Formula; Functional; Si-F distance in the transition state (breaking bond) [Å]; Magnitude of the transition state's imaginary frequency (rigid slab) [cm-1]; Net Bader charge on the adsorbate in the transition state [e]; Zero-point correction to the forward barrier [eV]
the reaction SiF2I* → SiFI* + F* on Mo/Si-terminated tetragonal MoSi2(110); rev-vdW-DF2; 2.30; 127; -0.89; -0.03